First-principles data

According to r²SCAN, Cs3K2TlF6 (C2/m) has an avg. Bader vol. (Cs) of 34.0 Å3, an avg. Bader vol. (K) of 20.5 Å3, an avg. Bader vol. (Tl) of 29.7 Å3 and an avg. Bader vol. (F) of 17.7 Å3. At the r2SCAN+rVV10 level, BiLa₃Pt (Cmcm, No. 63) shows an avg. Bader vol. (La) of 26.5 Å3, an avg. Bader vol. (Pt) of 34.5 Å3 and an avg. Bader vol. (Bi) of 43.5 Å3. According to r²SCAN, Ca₂Ga₃Pt₄Zr (P4̄m2, No. 115) has an avg. Bader vol. (Ca) of 13.6 Å3, an avg. Bader vol. (Zr) of 14.8 Å3, an avg. Bader vol. (Pt) of 26.2 Å3 and an avg. Bader vol. (Ga) of 15.6 Å3. At the r2SCAN+U level, FeU3(PO4)6 (R3) shows an avg. Bader vol. (Fe) of 7.4 Å3, an avg. Bader vol. (U) of 15.7 Å3, an avg. Bader vol. (P) of 2.9 Å3 and an avg. Bader vol. (O) of 17.2 Å3. At the r2SCAN+U level, Cl₄NpO₂Rb₂ (C2/m, No. 12) shows an avg. Bader vol. (Rb) of 28.4 Å3, an avg. Bader vol. (Np) of 15.9 Å3, an avg. Bader vol. (O) of 18.7 Å3 and an avg. Bader vol. (Cl) of 32.7 Å3. According to r²SCAN, Al₂CuRu (P4/mmm, No. 123) has an avg. Bader vol. (Ru) of 23.4 Å3, an avg. Bader vol. (Cu) of 16.6 Å3 and an avg. Bader vol. (Al) of 6.2 Å3. According to r²SCAN, Cu₄Ga₂Mg₃ (C2/m, No. 12) has an avg. Bader vol. (Mg) of 6.7 Å3, an avg. Bader vol. (Cu) of 20.4 Å3 and an avg. Bader vol. (Ga) of 20.9 Å3. At the r²SCAN level, MgZr4Co5 (P4/mmm) shows an avg. Bader vol. (Mg) of 5.9 Å3, an avg. Bader vol. (Zr) of 14.3 Å3 and an avg. Bader vol. (Co) of 19.7 Å3. According to r²SCAN, PdRh₆Ti₅ (Immm, No. 71) has an avg. Bader vol. (Ti) of 9.3 Å3, an avg. Bader vol. (Rh) of 18.7 Å3 and an avg. Bader vol. (Pd) of 16.8 Å3. At the r²SCAN level, Ga₅Sc (Cmmm, No. 65) shows an avg. Bader vol. (Sc) of 11.5 Å3 and an avg. Bader vol. (Ga) of 18.5 Å3. At the r²SCAN level, B₃CuIr₄ (Pmmm, No. 47) shows an avg. Bader vol. (Ir) of 15.4 Å3, an avg. Bader vol. (Cu) of 10.7 Å3 and an avg. Bader vol. (B) of 6.0 Å3. At the r2SCAN+rVV10 level, CaGa₆Te₁₀ (C2, No. 5) shows an avg. Bader vol. (Ca) of 15.5 Å3, an avg. Bader vol. (Ga) of 17.2 Å3 and an avg. Bader vol. (Te) of 42.1 Å3. According to r²SCAN, In₂Pd₄Zr₃ (P3̄m1, No. 164) has an avg. Bader vol. (Zr) of 14.8 Å3, an avg. Bader vol. (Pd) of 20.6 Å3 and an avg. Bader vol. (In) of 19.1 Å3. According to r²SCAN, CoIrY₆ (Pmc2₁, No. 26) has an avg. Bader vol. (Y) of 23.1 Å3, an avg. Bader vol. (Co) of 35.7 Å3 and an avg. Bader vol. (Ir) of 40.7 Å3. At the r2SCAN+rVV10 level, Ba₃Bi₃In (P6₃/m, No. 176) shows an avg. Bader vol. (Ba) of 34.1 Å3, an avg. Bader vol. (In) of 36.6 Å3 and an avg. Bader vol. (Bi) of 59.7 Å3. According to r²SCAN, YAsS (I4/mmm) has an avg. Bader vol. (Y) of 14.2 Å3, an avg. Bader vol. (As) of 22.8 Å3 and an avg. Bader vol. (S) of 25.3 Å3.